Simulation summary

We ran r2SCAN+rVV10 on GeTa4Te4 (Ibam, No. 72) and found that its crystallographic density D_x is 9.01 g/cm³, its E_hull (compound itself excluded from the hull) is 15 meV/atom, its cohesive energy E_c is 5.63 eV per atom and its electronic density of states at the Fermi level N(E_F) is 0.09 per eV per atom. We ran r2SCAN+U+rVV10 on Na2CuS2O8 (P-1, No. 2) and found that its volume is 12.7 Å³ per atom. We ran r2SCAN on a dilute Cu solute in Ta2WSi (P42/nbc) and found that its copper heat of solution is 1.11 eV, its enthalpy of solution of Cu at saturation is 1.11 eV, its Cu impurity relaxation volume Ω_rel is -0.2 Å³ and its enthalpy of solution at saturation relative to that from the pure element is 0.00 eV. We ran r2SCAN on TaMg2Cu3O6 (P63/mcm, No. 193) and found that its net spin moment is 0.00 μ_B/atom. We ran r2SCAN on ScSeS (C2/m, No. 12) and found that its volume is 21.5 Å³ per atom. When Heusler InNi2Mg is calculated with r2SCAN, the net spin moment is 0.00 μ_B/atom. When the (001) surface of Zn23SnTe24 (P-4m2) is calculated with r2SCAN+rVV10, the γ_surf is 0.57 J m-2. We ran RPA, on RPBE's structures on the (0001) facet of Au2TaTi2C2 (R-3m, No. 166) (sites: 1) and found that its hydrogen adsorption energy in the random phase approximation is 0.45 eV, its adsorption energy of OH in the random phase approximation is 0.43 eV and its ΔE_H* − ΔE_OH* at the RPA level is 0.02 eV. When YTeCl (Pnma) is calculated with r2SCAN, the theoretical minimum direct band gap is 2.57 eV. When Al5LiO2N4 (Pmc21, No. 26) is calculated with r2SCAN, the B_0 is 161 GPa. We ran r2SCAN+rVV10 on PbSr3Se3S (Pm-3m, No. 221) and found that its B_0 is 50 GPa. We ran r2SCAN on PaHoO4 (R-3m, No. 166) and found that its volume is 12.8 Å³ per atom. We ran r2SCAN on the (010) surface of Co8Pt16BP3 (Pmm2) and found that its *H2O adsorption energy ΔE from r2SCAN is -0.40 eV, its *NH3 adsorption energy ΔE from r2SCAN is -0.71 eV and its E_ads(H2O) − E_ads(NH3) (r2SCAN) is 0.31 eV. When PtTlPb (P4/nmm) is calculated with r2SCAN+rVV10, the volume is 24.6 Å³ per atom. When In2IrO6 (P42/mnm) is calculated with r2SCAN, the net spin moment is 0.00 μ_B/atom. When Cr7Se12 (C2/m) is calculated with r2SCAN, the crystallographic density D_x is 5.27 g/cm³, the E_hull (compound itself excluded from the hull) is 25 meV/atom, the cohesive energy E_c is 3.62 eV per atom and the electronic density of states at the Fermi level N(E_F) is 0.17 per eV per atom. When Mo7Ta16CrO48 (P-1, No. 2) is calculated with r2SCAN+U, the B_0 is 126 GPa. When Rh2In3Sb (Pn-3m) is calculated with r2SCAN, the crystallographic density D_x is 8.83 g/cm³, the E_hull (compound itself excluded from the hull) is 17 meV/atom, the cohesive energy E_c is 3.88 eV per atom and the electronic density of states at the Fermi level N(E_F) is 0.35 per eV per atom. We ran r2SCAN on Al3W4N8 (P63/mmc) and found that its B_0 is 306 GPa. When the (101) facet of IrOs2MnHf4 (P4/mmm, No. 123) (NSP calculation) is calculated with r2SCAN, the γ_surf is 2.84 J m-2. When BiCs3Se4 (P21/c, No. 14) is calculated with r2SCAN+rVV10, the formation energy from the elements is -1.02 eV per atom. When FeK6Si8 (P-1, No. 2) is calculated with r2SCAN, the net spin moment is 0.00 μ_B/atom. We ran r2SCAN+rVV10 on Al5BeIr8K2Ge2 (I4/mmm, No. 139) and found that its B_0 is 56 GPa. When the (111) facet of Pd6Sr2Si (Fm-3m, No. 225) is calculated with r2SCAN, the vacuum work function is 3.75 eV.